Simulation summary

Task: estimate the PBEsol result for CoDySi (P4/nmm).
Answer: magnetic moment 1.59 Bohr magnetons per atom

Q: What does MACE-MPA-0 (machine-learned potential) give for Zn₅Ag (P6̄2m)?
A: The average volume per atom is 15.2 Å³ per atom.

Q: What does MACE-MPA-0 (machine-learned potential) give for Al₃PtCo₂ (P4/mmm) (remark: doubtful: it relaxed to a cell whose proportions differ from the given one's by over 8%)?
A: The heat of formation is -0.71 eV atom⁻¹.

Task: estimate the PBEsol result for In₂CuAuSe₄ (I4̄).
Answer: lowest zone-center optical phonon frequency (negative if imaginary) 17.64 cm^-1

Q: What does PBEsol give for BiMgRb (P4/nmm) (-2.25% biaxial strain parallel to (110), zero out-of-plane strain) (remark: without LO-TO splitting)?
A: The maximum zone-center phonon frequency (no LO-TO splitting) is 249 cm^-1.

Q: What does r²SCAN give for SnLaAl (P4/nmm)?
A: The density of electronic states g(E) within roughly 0.2 eV on either side of the Fermi level is 0.626 states/eV per atom, the Drude plasma energy ħω_p along the c axis is 2.248 eV, the direction-averaged ρλ is 21.78 10⁻¹⁶ Ω m², the resistivity–mean free path product in the basal plane is 18.13 10⁻¹⁶ Ω m² and the ρλ figure of merit for c-axis transport is 36.51 10⁻¹⁶ Ω m².

Q: What does LDA give for K₂RbH₂F (I4/mmm) (+1.5% equibiaxial strain in (001))?
A: The average volume per atom is 20.4 Å³ per atom.

Task: estimate the SevenNet-0 (machine-learned potential) result for AuTaTi (P4/nmm).
Answer: heat of formation -0.32 eV atom⁻¹

Q: What does PBEsol give for Ag₂Li₂SeTe (P6̄m2)?
A: The lowest zone-center optical phonon frequency (negative if imaginary) is -80.34 cm^-1.

Task: estimate the r²SCAN result for Ag₄MgCa (F4̄3m).
Answer: density of electronic states g(E) within roughly 0.2 eV on either side of the Fermi level 0.473 states/eV per atom, direction-averaged Drude plasma frequency 5.878 eV and direction-averaged ρλ 11.65 10⁻¹⁶ Ω m²

Task: estimate the LDA result for Li3SbS4 (P-43m) (+1% biaxial strain in the (001) plane).
Answer: calculated band-gap energy 1.09 eV

Task: estimate the HSE06 result for MnPd5 (P-62m) (remark: not the ground state).
Answer: lowest zone-center optical phonon frequency (negative if imaginary) 90.69 cm^-1